DFT results

## Ca₂AuSb (#225), point defect O_Sb, in the growth that favours it most
r2SCAN+rVV10 with HSE06 band edges results
energy of defect formation with the Fermi level at the gap centre: 2.49 eV